Computed values

r2SCAN with a full core hole run on a-In–Ga–Zn–O with cation ratio In:Ga:Zn = 3:2:1, O atom (neighbours Ga at 1.80 Å (which has 5 O), Zn at 2.03 Å (5 O), In at 2.11 Å (6 O)), quenched structure 2, no defects, broadening of 1 eV, energy axis shifted so the ZnO peak matches experiment (remark: not checked against measurements; a learned potential made the glass) finished: O K-edge absorption cross section at the 1st of 3 peaks = 1.28 Mb, absolute height of the 2nd of 3 peaks in the oxygen K-edge absorption spectrum = 0.57 Mb, O K-edge absorption cross section at the 3rd of 3 peaks = 0.64 Mb
r2SCAN with half a core hole run on amorphous indium zinc oxide with an atomic In:Zn ratio of 1:3, O atom (neighbours In at 2.16 Å (which has 5 O), In at 2.21 Å (5 O), In at 2.32 Å (5 O), Zn at 2.48 Å (5 O); 1.65 Å from the defect) at an O vacancy (charge +2; the missing O was bonded to 3 In and 1 Zn; nearest metals In at 2.0 Å, Zn at 2.3 Å, In at 2.4 Å, In at 2.7 Å and In at 3.5 Å), spectrum broadened by 1 eV, photon energies calibrated using the experimental ZnO peak (remark: not checked against measurements; a learned potential made the glass; includes a lasting rearrangement of the glass) finished: O K-edge absorption cross section at the 1st of 3 peaks = 1.13 Mb, absolute height of the 2nd of 3 peaks in the oxygen K-edge absorption spectrum = 0.91 Mb, O K-edge absorption cross section at the 3rd of 3 peaks = 0.94 Mb
r2SCAN with a full core hole run on amorphous In-Ga-Zn oxide (In:Ga:Zn = 1:1:2), O atom (neighbours Ga at 1.83 Å (which has 4 O), Zn at 1.89 Å (3 O), In at 2.11 Å (5 O); 3.67 Å from the defect) at an O vacancy (charge +2; the missing O was bonded to 1 In and 2 Zn; nearest metals Zn at 2.0 Å, Zn at 2.4 Å, In at 2.7 Å, Ga at 3.1 Å and Ga at 3.5 Å), 1 eV broadening, energy scale calibrated to ZnO's measured peak (remark: not checked against measurements; a learned potential made the glass) finished: O K-edge absorption cross section at the 1st of 5 peaks = 0.96 Mb, absolute height of the 2nd of 5 peaks in the oxygen K-edge absorption spectrum = 0.98 Mb, O K-edge absorption cross section at the 3rd of 5 peaks = 0.66 Mb, photoabsorption cross-section σ at O K-edge peak 4 of 5 = 0.61 Mb, photoabsorption cross-section σ at O K-edge peak 5 of 5 = 0.62 Mb
r2SCAN with half a core hole run on a-In–Ga–Zn–O with cation ratio In:Ga:Zn = 2:3:1, O atom (neighbours Ga at 1.82 Å (which has 4 O), Ga at 1.83 Å (4 O), In at 2.32 Å (6 O)), quenched structure 5, no defects, broadening of 1 eV, energy axis shifted so the ZnO peak matches experiment (remark: not checked against measurements; a learned potential made the glass) finished: O K-edge absorption cross section at the 1st of 3 peaks = 1.02 Mb, absolute height of the 2nd of 3 peaks in the oxygen K-edge absorption spectrum = 1.03 Mb, O K-edge absorption cross section at the 3rd of 3 peaks = 1.26 Mb
r2SCAN with half a core hole run on amorphous In-Zn oxide (In:Zn = 5:1), O atom (neighbours In at 2.07 Å (which has 5 O), In at 2.09 Å (5 O), In at 2.12 Å (5 O)), defect-free, quenched sample 7, 1 eV broadening, energy scale calibrated to ZnO's measured peak (remark: not checked against measurements; a learned potential made the glass) finished: O K-edge absorption cross section at the 1st of 3 peaks = 0.97 Mb, absolute height of the 2nd of 3 peaks in the oxygen K-edge absorption spectrum = 1.23 Mb, O K-edge absorption cross section at the 3rd of 3 peaks = 0.51 Mb
LAK with a full core hole on r2SCAN geometries run on amorphous indium gallium oxide with an atomic In:Ga ratio of 1:5, O atom (neighbours Ga at 1.90 Å (which has 4 O), Ga at 1.93 Å (4 O), Ga at 2.12 Å (5 O), In at 2.20 Å (6 O)), quenched structure 7, no defects, broadening of 1 eV, energy axis shifted so the ZnO peak matches experiment (remark: not checked against measurements; a learned potential made the glass) finished: O K-edge absorption cross section at the 1st of 2 peaks = 1.43 Mb, absolute height of the 2nd of 2 peaks in the oxygen K-edge absorption spectrum = 0.89 Mb
r2SCAN with half a core hole run on amorphous indium gallium oxide with an atomic In:Ga ratio of 3:1, O atom (neighbours In at 2.11 Å (which has 6 O), In at 2.14 Å (5 O), In at 2.15 Å (6 O), In at 2.58 Å (7 O)), quenched structure 7, no defects, broadening of 1 eV, energy axis shifted so the ZnO peak matches experiment (remark: not checked against measurements; a learned potential made the glass) finished: O K-edge absorption cross section at the 1st of 2 peaks = 0.99 Mb, absolute height of the 2nd of 2 peaks in the oxygen K-edge absorption spectrum = 0.97 Mb
r2SCAN with half a core hole run on a-In–Ga–Zn–O with cation ratio In:Ga:Zn = 1:3:2, O atom (neighbours Ga at 1.93 Å (which has 4 O), Zn at 2.01 Å (4 O), In at 2.18 Å (6 O), In at 2.20 Å (6 O)), quenched structure 8, no defects, broadening of 1 eV, energy axis shifted so the ZnO peak matches experiment (remark: not checked against measurements; a learned potential made the glass) finished: O K-edge absorption cross section at the 1st of 3 peaks = 0.90 Mb, absolute height of the 2nd of 3 peaks in the oxygen K-edge absorption spectrum = 1.02 Mb, O K-edge absorption cross section at the 3rd of 3 peaks = 1.43 Mb
LAK with a full core hole on r2SCAN geometries run on amorphous gallium zinc oxide with an atomic Ga:Zn ratio of 2:1, O atom (neighbours Ga at 1.87 Å (which has 4 O), Ga at 1.89 Å (4 O), Ga at 2.15 Å (5 O)), quenched structure 5, no defects, broadening of 1 eV, energy axis shifted so the ZnO peak matches experiment (remark: not checked against measurements; a learned potential made the glass) finished: O K-edge absorption cross section at the 1st of 2 peaks = 1.16 Mb, absolute height of the 2nd of 2 peaks in the oxygen K-edge absorption spectrum = 0.88 Mb
r2SCAN with a full core hole run on a-In–Ga–Zn–O with cation ratio In:Ga:Zn = 1:4:1, O atom (neighbours Ga at 1.82 Å (which has 4 O), Ga at 1.85 Å (4 O), Ga at 1.97 Å (6 O)), quenched structure 8, no defects, broadening of 1 eV, energy axis shifted so the ZnO peak matches experiment (remark: not checked against measurements; a learned potential made the glass) finished: O K-edge absorption cross section at the 1st of 3 peaks = 1.26 Mb, absolute height of the 2nd of 3 peaks in the oxygen K-edge absorption spectrum = 0.97 Mb, O K-edge absorption cross section at the 3rd of 3 peaks = 0.83 Mb
r2SCAN with a full core hole run on amorphous indium zinc oxide with an atomic In:Zn ratio of 1:2, O atom (neighbours Zn at 1.98 Å (which has 4 O), In at 2.10 Å (5 O), Zn at 2.12 Å (5 O), In at 2.23 Å (5 O)), quenched structure 4, no defects, broadening of 1 eV, energy axis shifted so the ZnO peak matches experiment (remark: not checked against measurements; a learned potential made the glass) finished: O K-edge absorption cross section at the 1st of 4 peaks = 1.01 Mb, absolute height of the 2nd of 4 peaks in the oxygen K-edge absorption spectrum = 0.86 Mb, O K-edge absorption cross section at the 3rd of 4 peaks = 0.45 Mb, photoabsorption cross-section σ at O K-edge peak 4 of 4 = 0.44 Mb
LAK with a full core hole on r2SCAN geometries run on a-In–Ga–Zn–O with cation ratio In:Ga:Zn = 1:2:1, O atom (neighbours Ga at 1.85 Å (which has 4 O), Ga at 1.90 Å (5 O), Ga at 2.05 Å (5 O)), quenched structure 8, no defects, broadening of 1 eV, energy axis shifted so the ZnO peak matches experiment (remark: not checked against measurements; a learned potential made the glass) finished: O K-edge absorption cross section at the 1st of 3 peaks = 1.08 Mb, absolute height of the 2nd of 3 peaks in the oxygen K-edge absorption spectrum = 0.71 Mb, O K-edge absorption cross section at the 3rd of 3 peaks = 0.41 Mb
r2SCAN with a full core hole run on amorphous Ga-Zn oxide (Ga:Zn = 1:2), O atom (neighbours Ga at 1.87 Å (which has 4 O), Zn at 1.98 Å (4 O), Zn at 2.00 Å (4 O), Zn at 2.09 Å (4 O)), defect-free, quenched sample 2, 1 eV broadening, energy scale calibrated to ZnO's measured peak (remark: not checked against measurements; a learned potential made the glass) finished: O K-edge absorption cross section at the 1st of 2 peaks = 0.85 Mb, absolute height of the 2nd of 2 peaks in the oxygen K-edge absorption spectrum = 1.40 Mb
r2SCAN with a full core hole run on amorphous indium zinc oxide with an atomic In:Zn ratio of 2:1, O atom (neighbours Zn at 2.05 Å (which has 5 O), In at 2.13 Å (6 O), In at 2.15 Å (6 O), In at 2.17 Å (6 O)), quenched structure 3, no defects, broadening of 1 eV, energy axis shifted so the ZnO peak matches experiment (remark: not checked against measurements; a learned potential made the glass) finished: O K-edge absorption cross section at the 1st of 2 peaks = 0.87 Mb, absolute height of the 2nd of 2 peaks in the oxygen K-edge absorption spectrum = 0.82 Mb
LAK with a full core hole on r2SCAN geometries run on low-density a-InGaZnO4 (ρ = 4.75 g/cm³), O atom (neighbours Ga at 1.85 Å (which has 4 O), Ga at 1.86 Å (4 O), Ga at 1.97 Å (4 O)), quenched structure 8, no defects, broadening of 1 eV, energy axis shifted so the ZnO peak matches experiment (remark: not checked against measurements; a learned potential made the glass) finished: O K-edge absorption cross section at the 1st of 2 peaks = 1.37 Mb, absolute height of the 2nd of 2 peaks in the oxygen K-edge absorption spectrum = 0.77 Mb
r2SCAN with half a core hole run on amorphous indium zinc oxide with an atomic In:Zn ratio of 1:5, O atom (of a hydroxyl; neighbours Zn at 1.95 Å (which has 4 O), Zn at 2.07 Å (4 O), Zn at 2.17 Å (4 O); H at 1.011 Å; 1.01 Å from the defect) at interstitial H (charge +1; as a hydroxyl; nearest metals Zn at 2.3 Å, Zn at 2.4 Å, Zn at 2.8 Å, Zn at 2.8 Å and Zn at 2.8 Å), spectrum broadened by 1 eV, photon energies calibrated using the experimental ZnO peak (remark: not checked against measurements; a learned potential made the glass) finished: O K-edge absorption cross section at the 1st of 2 peaks = 1.04 Mb, absolute height of the 2nd of 2 peaks in the oxygen K-edge absorption spectrum = 1.28 Mb
LAK with a full core hole on r2SCAN geometries run on non-crystalline In2O3, O atom (neighbours In at 2.07 Å (which has 5 O), In at 2.14 Å (5 O), In at 2.16 Å (6 O)), quenched structure 7, no defects, broadening of 1 eV, energy axis shifted so the ZnO peak matches experiment (remark: not checked against measurements; a learned potential made the glass) finished: O K-edge absorption cross section at the 1st of 2 peaks = 1.15 Mb, absolute height of the 2nd of 2 peaks in the oxygen K-edge absorption spectrum = 0.45 Mb
r2SCAN with half a core hole run on a-In–Ga–Zn–O with cation ratio In:Ga:Zn = 3:1:1, O atom (of a hydroxyl; neighbours Ga at 1.99 Å (which has 6 O), In at 2.21 Å (5 O), In at 2.51 Å (6 O); H at 0.982 Å; 0.98 Å from the defect) at interstitial H (charge +1; as a hydroxyl; nearest metals Ga at 2.4 Å, In at 2.6 Å, In at 2.7 Å, Zn at 2.8 Å and In at 3.0 Å), spectrum broadened by 1 eV, photon energies calibrated using the experimental ZnO peak (remark: not checked against measurements; a learned potential made the glass) finished: O K-edge absorption cross section at the 1st of 2 peaks = 0.91 Mb, absolute height of the 2nd of 2 peaks in the oxygen K-edge absorption spectrum = 1.30 Mb
r2SCAN with half a core hole run on amorphous In-Ga-Zn oxide (In:Ga:Zn = 1:1:4), O atom (neighbours Zn at 2.00 Å (which has 4 O), Zn at 2.09 Å (4 O), In at 2.11 Å (5 O), In at 2.20 Å (6 O)), defect-free, quenched sample 6, 1 eV broadening, energy scale calibrated to ZnO's measured peak (remark: not checked against measurements; a learned potential made the glass) finished: O K-edge absorption cross section at the 1st of 4 peaks = 0.93 Mb, absolute height of the 2nd of 4 peaks in the oxygen K-edge absorption spectrum = 1.04 Mb, O K-edge absorption cross section at the 3rd of 4 peaks = 0.77 Mb, photoabsorption cross-section σ at O K-edge peak 4 of 4 = 0.83 Mb
LAK with a full core hole on r2SCAN geometries run on a-In–Ga–Zn–O with cation ratio In:Ga:Zn = 2:1:1, O atom (of a hydroxyl; neighbours In at 2.10 Å (which has 5 O), In at 2.17 Å (5 O), In at 2.27 Å (6 O); H at 0.997 Å; 1.0 Å from the defect) at interstitial H (charge +1; as a hydroxyl; nearest metals In at 2.4 Å, In at 2.5 Å, Ga at 2.6 Å, In at 2.8 Å and In at 3.0 Å), spectrum broadened by 1 eV, photon energies calibrated using the experimental ZnO peak (remark: not checked against measurements; a learned potential made the glass) finished: O K-edge absorption cross section at the 1st of 2 peaks = 1.17 Mb, absolute height of the 2nd of 2 peaks in the oxygen K-edge absorption spectrum = 1.08 Mb
r2SCAN with half a core hole run on amorphous In-Ga oxide (In:Ga = 1:1), O atom (neighbours Ga at 1.94 Å (which has 5 O), Ga at 2.09 Å (6 O), In at 2.22 Å (5 O), In at 2.24 Å (6 O)), defect-free, quenched sample 5, 1 eV broadening, energy scale calibrated to ZnO's measured peak (remark: not checked against measurements; a learned potential made the glass) finished: maximum cross section σ_max of the sole O K-edge absorption peak = 1.29 Mb
r2SCAN with a full core hole run on amorphous indium gallium oxide with an atomic In:Ga ratio of 2:1, O atom (neighbours Ga at 1.92 Å (which has 5 O), In at 2.04 Å (5 O), In at 2.13 Å (5 O)), quenched structure 3, no defects, broadening of 1 eV, energy axis shifted so the ZnO peak matches experiment (remark: not checked against measurements; a learned potential made the glass) finished: O K-edge absorption cross section at the 1st of 5 peaks = 0.60 Mb, absolute height of the 2nd of 5 peaks in the oxygen K-edge absorption spectrum = 0.77 Mb, O K-edge absorption cross section at the 3rd of 5 peaks = 0.81 Mb, photoabsorption cross-section σ at O K-edge peak 4 of 5 = 0.70 Mb, photoabsorption cross-section σ at O K-edge peak 5 of 5 = 0.49 Mb
r2SCAN with a full core hole run on amorphous gallium zinc oxide with an atomic Ga:Zn ratio of 1:5, O atom (neighbours Zn at 1.96 Å (which has 4 O), Zn at 1.99 Å (3 O), Zn at 2.06 Å (4 O), Zn at 2.10 Å (5 O); 2.49 Å from the defect) at an O vacancy (charge 0; the missing O was bonded to 1 Ga and 2 Zn; nearest metals Zn at 1.6 Å, Zn at 1.6 Å, Ga at 1.6 Å, Zn at 3.2 Å and Zn at 3.4 Å), spectrum broadened by 1 eV, photon energies calibrated using the experimental ZnO peak (remark: not checked against measurements; a learned potential made the glass) finished: O K-edge absorption cross section at the 1st of 3 peaks = 1.13 Mb, absolute height of the 2nd of 3 peaks in the oxygen K-edge absorption spectrum = 0.61 Mb, O K-edge absorption cross section at the 3rd of 3 peaks = 0.59 Mb
r2SCAN with half a core hole run on a-In–Ga–Zn–O with cation ratio In:Ga:Zn = 4:1:1, O atom (neighbours Zn at 1.99 Å (which has 4 O), In at 2.14 Å (5 O), In at 2.23 Å (6 O), In at 2.34 Å (6 O)), quenched structure 6, no defects, broadening of 1 eV, energy axis shifted so the ZnO peak matches experiment (remark: not checked against measurements; a learned potential made the glass) finished: O K-edge absorption cross section at the 1st of 4 peaks = 0.93 Mb, absolute height of the 2nd of 4 peaks in the oxygen K-edge absorption spectrum = 1.20 Mb, O K-edge absorption cross section at the 3rd of 4 peaks = 0.90 Mb, photoabsorption cross-section σ at O K-edge peak 4 of 4 = 0.40 Mb
LAK with a full core hole on r2SCAN geometries run on non-crystalline Ga2O3, O atom (neighbours Ga at 1.81 Å (which has 4 O), Ga at 1.82 Å (5 O), Ga at 2.09 Å (6 O)), quenched structure 8, no defects, broadening of 1 eV, energy axis shifted so the ZnO peak matches experiment (remark: not checked against measurements; a learned potential made the glass) finished: O K-edge absorption cross section at the 1st of 3 peaks = 1.07 Mb, absolute height of the 2nd of 3 peaks in the oxygen K-edge absorption spectrum = 0.66 Mb, O K-edge absorption cross section at the 3rd of 3 peaks = 0.61 Mb
LAK with a full core hole on r2SCAN geometries run on amorphous indium gallium oxide with an atomic In:Ga ratio of 1:2, mean spectrum of 8 random O atoms, quenched structure 3, no defects, broadening of 1 eV, energy axis shifted so the ZnO peak matches experiment (remark: not checked against measurements; a learned potential made the glass) finished: O K-edge absorption cross section at the 1st of 2 peaks = 0.85 Mb, absolute height of the 2nd of 2 peaks in the oxygen K-edge absorption spectrum = 0.79 Mb
LAK with a full core hole on r2SCAN geometries run on amorphous In-Zn oxide (In:Zn = 1:1), O atom (neighbours Zn at 1.98 Å (which has 4 O), Zn at 1.99 Å (4 O), Zn at 2.04 Å (4 O), In at 2.24 Å (5 O)), defect-free, quenched sample 7, 1 eV broadening, energy scale calibrated to ZnO's measured peak (remark: not checked against measurements; a learned potential made the glass) finished: O K-edge absorption cross section at the 1st of 3 peaks = 1.14 Mb, absolute height of the 2nd of 3 peaks in the oxygen K-edge absorption spectrum = 0.85 Mb, O K-edge absorption cross section at the 3rd of 3 peaks = 0.38 Mb
LAK with a full core hole on r2SCAN geometries run on amorphous In-Ga-Zn oxide (In:Ga:Zn = 2:1:3), O atom (neighbours Ga at 1.92 Å (which has 5 O), Zn at 1.94 Å (4 O), In at 2.10 Å (6 O)), defect-free, quenched sample 1, 1 eV broadening, energy scale calibrated to ZnO's measured peak (remark: not checked against measurements; a learned potential made the glass) finished: O K-edge absorption cross section at the 1st of 3 peaks = 1.13 Mb, absolute height of the 2nd of 3 peaks in the oxygen K-edge absorption spectrum = 0.67 Mb, O K-edge absorption cross section at the 3rd of 3 peaks = 0.48 Mb
LAK with a full core hole on r2SCAN geometries run on amorphous gallium zinc oxide with an atomic Ga:Zn ratio of 1:1, O atom (neighbours Ga at 1.93 Å (which has 5 O), Ga at 1.95 Å (4 O), Zn at 2.01 Å (4 O), Zn at 2.22 Å (4 O); 2.64 Å from the defect) at an O vacancy (charge 0; the missing O was bonded to 1 Ga and 3 Zn; nearest metals Zn at 1.4 Å, Zn at 1.8 Å, Zn at 2.1 Å, Ga at 2.2 Å and Ga at 3.5 Å), spectrum broadened by 1 eV, photon energies calibrated using the experimental ZnO peak (remark: not checked against measurements; a learned potential made the glass) finished: O K-edge absorption cross section at the 1st of 3 peaks = 1.14 Mb, absolute height of the 2nd of 3 peaks in the oxygen K-edge absorption spectrum = 0.56 Mb, O K-edge absorption cross section at the 3rd of 3 peaks = 0.74 Mb